Calculated properties

1. reaction Ni(CH2CHCH2)(Cp)* → Ni(cyclo[CCHCHCHCH])(CH2CHCH2)* + H* on Ni(111): harmonic transition-state theory on RPBE//rev-vdW-DF2 (remark: an adsorbate's ring lies on the surface, and has nearly left its metal) log10(k_rev/s⁻¹) at 300 °C, per site at unit coverages 0.0
2. antipolar orthorhombic Hf0.5Zr0.5O2 (Pbca) with 6.25% of the cations replaced by La and 3.12% of the anions by Cl, stress-free, one quasi-random Hf15Zr15La2O62Cl2 cell: DFT (PBEsol) (remark: not checked against measurements) ΔE relative to the polar Pca2_1 phase -15.7 meV per formula unit
3. α-quartz SiO2 in P3221, As on Si's site next to C on O's site, in its lowest form at each charge: DD-r2SCAN (remark: not checked against measurements) E(0/1-) - E_VBM 7.13 eV, pressure coefficient of the (0/-1) transition level relative to the valence band maximum 45 meV/GPa, ∂(E_CBM − ε(0/-1))/∂P 84 meV/GPa
4. Cr_Mo–H_ad complex in free-standing monolayer 2H-MoTe2: HSE06 hybrid DFT (remark: the same atoms are lower as another defect; may be a broken-symmetry spin state; such sites, shapes and spins missed their lab check) total magnetic moment (spin only) in charge state +1 0.0 μ_B, total magnetic moment (spin only) in charge state 0 1 μ_B, total magnetic moment (spin only) in charge state -1 2 μ_B, total magnetic moment (spin only) in charge state -2 3 μ_B
5. GaN, In replacing Ga adjacent to F replacing N, charge +1, spin 1/2, about Cs symmetry, nucleus: In with 3 N at 2.12 Å, part of the defect and with the most spin: PBEsol on HSE06 geometries (remark: this charge is never the stable one) NQCC of ¹¹⁵In 269 MHz, N↑ − N↓ in the atom's Voronoi cell 0.272 electrons
6. the fourth transition state in the aqueous cleavage of the Si-O bond of Si(OSiH3)F2-OSiH3 (a cluster model of SiO2) by acid hydrolysis with H3O⁺, 1 further explicit water, etchant at 1 mol/L, associative path; at this point: Si-O breaks: B3LYP-D4/C-PCM Si(central)–O(leaving) bond length 2.223 Å, absolute value of the imaginary frequency 143 cm-1
7. SiHI2 adsorbed on Si-terminated tetragonal WSi2(112) precovered with 5.6 I per nm², 1.24 nm² cell: rev-vdW-DF2 (remark: this method missed its lab check on clean surfaces; the surface itself rearranges; the layer rearranges into a higher form than its reference, and a lower one may exist; an adsorbed state may be short-lived; the layer has a lower arrangement that the search missed; may include a further rebuilding of the surface) change in E_ads with respect to the pristine surface (positive = less strongly bound) 1.40 eV
8. tetragonal (P42/nmc) Hf0.5Zr0.5O2 with La on 6.25% of the cation sites, Gd on 6.25% of the cation sites and compensating vacancies on 3.12% of the O sites, stress-free, one quasi-random Hf14Zr14La2Gd2O62 cell: DFT (PBEsol) (remark: not checked against measurements) minimum pseudocubic lattice parameter 5.122 Å, intermediate pseudo-cubic cell parameter 5.123 Å, largest of the three pseudocubic cell lengths 5.165 Å
9. Mg+Ta co-substituted GaN in the zinc blende structure (cation site fractions: Mg 16.7%, Ta 8.33%), stress-free, one quasi-random Ga36Mg8Ta4N48 cell: HSE06 on r2SCAN+rVV10 geometries (remark: not checked against measurements) energy difference from the wurtzite phase, E − E_wurtzite 87.0 meV per formula unit
10. MgCp2 adsorbed on bare anatase TiO2(101), coverage 0.86 per nm², intact: HSE06-D3//r2SCAN+rVV10 (remark: not checked against measurements; partly dissociated, with a bond stretched by over 18%) adsorption energy (negative if bound) -1.71 eV
11. BP in No. 216, titanium on a boron site at a coherent twin boundary (CTB) on (111), a rotation twin, charge +1: r2SCAN (VASP) Bader charge on Ti at the site closest to the fault plane 1.4 e, minimum Ti–P separation for the site nearest the fault plane 2.228 Å, off-center displacement of Ti at the site closest to the fault plane 0.88 Å, Q_Bader(Ti), far from the fault 1.4 e, shortest nearest-neighbour distance d(Ti–P) at a site remote from the fault 2.234 Å, off-center displacement of Ti far from the fault 0.84 Å
12. amorphous indium gallium zinc oxide with an atomic ratio of In:Ga:Zn = 2:1:3, O atom (neighbours Ga at 1.79 Å (which has 4 O), In at 2.15 Å (6 O), In at 2.16 Å (6 O); 3.67 Å from the defect) at an O vacancy (charge 0; the missing O was bonded to 1 In and 2 Zn; nearest metals In at 1.2 Å, Zn at 2.3 Å, Zn at 2.4 Å, In at 3.0 Å and Zn at 3.1 Å): r2SCAN with a full core hole (remark: such values missed their lab check; a learned potential made the glass; includes a lasting rearrangement of the glass) change in oxygen K-edge X-ray absorption onset energy from that of the same atom without the defect -0.34 eV, O K-edge XAS centroid shift vs. the same atom in the defect-free structure -0.01 eV